Computed values

HSE06 gives the Ga$_\text{Ge}$ defect in L12 GeNi$_{3}$ in Pm$\bar{3}$m, No. 221 (site fraction 1/8) a density of states within about 0.4 eV of the Fermi energy of 0.506 states/eV per atom. r2SCAN gives the Te$_\text{As}$ defect (next to 1 Ga and 3 In) in AlAs$_{4}$GaIn$_{2}$ in Pm, No. 6 (site fraction 1/16) an a-axis length of 6.909 Å, a b lattice parameter of 4.166 Å, a unit-cell edge length c of 7.257 Å, a mean dopant-site bond length (CN = 4) of 2.813 Å and a lattice volume change on a per-atom basis of 2.084 %. r2SCAN predicts that the Au$_{4}$LaMg$_{2}$Zn (11$\bar{2}$0) surface in R$\bar{3}$m, No. 166 (11.3-Å-thick slab) has a surface formation energy of 0.95 J/m2. PBEsol gives Al$_{3}$PtRu$_{4}$Ti$_{2}$ in R3m, No. 160 a density of states within about 0.4 eV of the Fermi energy of 0.367 states/eV per atom. In experiments on KCl (Fm-3m), the shear modulus is 9.4 GPa (sylvite, single crystal, 298 K), the Young's modulus is 25 GPa (cubic, 293 K, polycrystalline average calculated from single-crystal elastic data), the C11 is 40 GPa (NaCl type, single crystal), the C12 is 6.6 GPa (single crystal, 300 K, adiabatic), the C44 is 6.3 GPa (cubic, single crystal) and the Poisson's ratio is 0.29 (rocksalt). r2SCAN predicts that muriate of potash has a G$_{VRH}$ of 10.40 GPa, a Young's modulus (Voigt–Reuss–Hill average) of 26.42 GPa, an elastic stiffness constant C$_{11}$ of 45.92 GPa, an elastic stiffness constant C$_{12}$ of 5.77 GPa, an elastic stiffness constant C$_{44}$ of 6.48 GPa and a Poisson's ratio (Voigt–Reuss–Hill average) of 0.270. MACE-MPA-0 (machine-learned potential) gives Ge$_{4}$S$_{3}$Sn$_{2}$Te$_{3}$ in Pm, No. 6 (remark: doubtful: it relaxed to a cell whose proportions differ from the given one's by over 8%) a heat of formation of -0.19 eV atom⁻¹. PBEsol predicts that HNSr in I4mm, No. 107 has a heat of formation of -0.75 eV atom⁻¹. LDA predicts that the Ca$_\text{Y}$ defect in NbNi$_{2}$Sn$_{2}$Y in R3m, No. 160 (site fraction 1/4) has a calculated maximum bandgap in the neighbourhood of the Fermi energy of 0.303 eV and a calculated HOMO-LUMO gap of 0.000 eV. WC gives Mg$_{5}$Pd$_{2}$Sr in Immm, No. 71 (remark: doubtful: it includes the strain energy of another functional's geometry) a heat of formation of -0.43 eV atom⁻¹. r2SCAN gives the Zn$_\text{Al}$ defect (site 1 of 3) in Al$_{4}$Au$_{3}$SnY$_{2}$ in C222, No. 21 (site fraction 1/12) a ΔE$_{sub}$ of 0.66 eV. LDA predicts that Te substituting for Br in RbCaBrI2 in P21/m (1 in 6) has a total spin moment per cell of 1 μB and a maximum local spin moment of 0.808 μB. r2SCAN predicts that Ba3Mg3CdAu4 in Cm has a ρ of 7.724 g/cc, an average nearest-neighbor distance ⟨d$_{NN}$⟩ of 2.977 Å, an a-axis length of 17.79 Å, a b lattice parameter of 4.491 Å, a unit-cell edge length c of 8.440 Å and a cell angle beta (conventional cell) of 118.0 degrees. r2SCAN gives a neutral Bi antisite on the Se site (Bi_Se) (site 5 of 6) in beta-KP2BiSe6 (40-site supercell) a total spin moment per cell of 1 μB and a maximum local spin moment of 0.284 μB. HSE06 gives In$_{5}$Pt in C2/m, No. 12 a density of states within about 0.4 eV of the Fermi energy of 0.199 states/eV per atom. TPSS predicts that the Au$_\text{Zn}$ defect in HgMg$_{2}$S$_{4}$Zn in I$\bar{4}$2m, No. 121 (site fraction 1/5) has a total spin moment per cell of 0.999 μB and a maximum local spin moment of 0.262 μB. vdW-DF predicts that a two-dimensional structure of Co$_{2}$TaTe$_{3}$ in P2$_{1}$/m, No. 11 (thickness of 2 layers) has a work function Φ of 4.40 eV. PBEsol gives the (010) surface of ScBi2S4Cl in C2/m (9.8 Å film) an electron affinity χ of 4.73 eV. PBEsol gives Cu$_{8}$Pt$_{2}$Rh in C2/m, No. 12 a lowest zone-center optical phonon frequency (negative if imaginary) of 94.34 cm^-1. HSE06 gives Ca$_{3}$Ga$_{4}$P$_{8}$Sr$_{3}$ in C2, No. 5 a ρ of 3.544 g/cc, an average nearest-neighbor distance ⟨d$_{NN}$⟩ of 2.564 Å, an a-axis length of 12.91 Å, a b lattice parameter of 10.05 Å, a unit-cell edge length c of 6.571 Å and a cell angle beta (conventional cell) of 90.31 degrees. HSE06 gives the Bi$_\text{Sb}$ defect in AsSb$_{3}$Zr$_{5}$ in P6$_{3}$/mcm, No. 193 (site fraction 1/12) a density of states within about 0.4 eV of the Fermi energy of 0.448 states/eV per atom. HISS predicts that Ga substituting for Al (site 3 of 3) in MnCo3Al2 in P-3m1 (1 in 12) has a density of states within about 0.4 eV of the Fermi energy of 0.317 states/eV per atom, a spin polarization near the Fermi level of -37.97 %, a total spin moment per cell of 47.3 μB and a maximum local spin moment of 3.801 μB. PBEsol predicts that the Hf$_{3}$Se (010) surface in Cmcm, No. 63 (10.2-Å-thick slab) has a surface formation energy of 2.12 J/m2. TASK predicts that the HfSr$_{2}$Te$_{4}$ (010) surface in Pbam, No. 55 (6.6-Å-thick slab) has a calculated electronic band gap of 1.51 eV. HSEsol gives a two-dimensional structure of Se$_{4}$TeV in C2/m, No. 12 (thickness of 4 layers) a net magnetic moment μ of 0.17 Bohr magnetons per atom. rVV10 predicts that a two-dimensional structure of Mo$_{2}$S$_{10}$W$_{3}$ in Cm, No. 8 (thickness of 2 layers) (remark: doubtful) has an electron affinity χ of 4.29 eV. HSE06 predicts that the (10-10) surface of WCo5 in P-62m (11.3 Å film) (remark: doubtful: the run may have ended in a false, metastable or unconverged electronic or spin state) has a work function Φ of 4.70 eV. PBEsol predicts that the diuranium trinitride (0001) surface in P$\bar{3}$m1, No. 164 (5.7-Å-thick slab) has a work function Φ of 3.94 eV. r2SCAN predicts that the (010) surface of TiSnS4 in P21/c (9.2 Å film) has an electron affinity χ of 5.05 eV. OFR2 gives Mo$_{2}$S$_{8}$TaV in Pmm2, No. 25 (remark: doubtful: the cells may be in different spin or electronic states, so their differences needn't come from the stated change) a density of states within about 0.4 eV of the Fermi energy of 0.508 states/eV per atom. r2SCAN predicts that the neutral O$_\text{i}$ defect in Ba$_{5}$Ga$_{2}$In in I4/mcm, No. 140 (32-atom supercell) has a density of states within about 0.4 eV of the Fermi energy of 0.933 states/eV per atom. PBEsol+DMFT predicts that TiSnS3Se in Imm2 has a largest persistent d-electron local moment in the paramagnet of 0.049 μB and a largest instantaneous d-shell magnetic moment of 1.417 μB. HSE06 predicts that a (0001) slab of trimagnesium dibismuthide (around 14 angstroms thick, outermost bismuth swapped out for antimony) has a calculated electronic band gap of 0.74 eV.